Calculated properties

crystal & functional & remark & effective workfunction Φ$_{eff}$ [eV] \\
\hline
Nb electrode on Al$_2$O$_3$ & r²SCAN & a learned potential made the glass; this method failed a lab check: effective work function on HfO₂ & 3.919 \\
largely disordered Ti$_3$La electrode on ZrO$_2$ & r²SCAN & a learned potential made the glass; this method failed its lab check & 3.534 \\
Be$_3$Pt electrode on ZrO$_2$ & r²SCAN & a learned potential made the glass; this method failed a lab check: effective work function on HfO₂ & 3.810 \\
crystalline HfAlN2 on amorphous ZrO2 with 4.5 O/nm² between them & r²SCAN & a learned potential made the glass; this method failed its lab check & 3.718 \\